DFT results

| Crystal | Method | Remark | Calculated Tauc band gap [eV] | Refractive index at 633 nm |
|---|---|---|---|---|
| melt-quenched amorphous Ti–Hf–O (30.7 at.% Ti, 2.7 at.% Hf and 66.7 at.% O) | r²SCAN with HSE06's shift | a learned potential made the glass | 3.977 | 2.399 |